DFT results

According to DFT (r2SCAN), a (0 0 1) slab of Hf2N2O (C2/c, #15) (d_slab = 7.2 Å) has a surface energy per unit area of 1.51 J/m^2.
According to DFT (PBEsol), a (1 1 1) slab of alpha′-Ag3In (d_slab = 9.6 Å) has a surface energy per unit area of 0.84 J/m^2.
According to MEAM (force field), a (11-20) slab of CrNi3 (P-6m2, #187) (d_slab = 6.2 Å) has a surface energy per unit area of 1.99 J/m^2.
According to DFT (PBE), a (1 0 0) slab of theta-alumina (C2/m, #12) (d_slab = 5.8 Å) has a surface energy per unit area of 0.56 J/m^2. In experiments on Al2O3 (phase not stated), the mean surface energy is 0.905 J/m² (face).
According to optB88-vdW, a (1 0 0) slab of CrCoCu (Imm2, #44) (d_slab = 6.2 Å) (remark: doubtful: it includes the strain energy of another functional's geometry) has a surface energy per unit area of 2.93 J/m^2.
According to DFT (PBE), a (1 1 0) slab of Ba2S3 (I4_1md, #109) (d_slab = 6.5 Å) has a surface energy per unit area of 0.43 J/m^2.
At the PBE+D3(BJ) level, a (0 0 1) slab of copper diphosphide (P2_1/c, #14) (d_slab = 13.9 Å) (remark: doubtful: it includes the strain energy of another functional's geometry) shows a surface energy per unit area of 1.68 J/m^2.
At the WC level, the (001) surface of rock-salt ZrN (Fm-3m) (11.5 Å film) (remark: doubtful: it includes the strain energy of another functional's geometry) shows a surface energy per unit area of 1.61 J/m^2.